formula & symmetry & theory & lowest optical phonon frequency at Γ (imaginary shown as negative) [cm⁻¹] \\
\hline
TaWS3Se & Pm, no. 6 & rVV10 & 105.3 \\
Ti3WCo2 & P4/mmm & SevenNet-0 (machine-learned potential) & 61.59 \\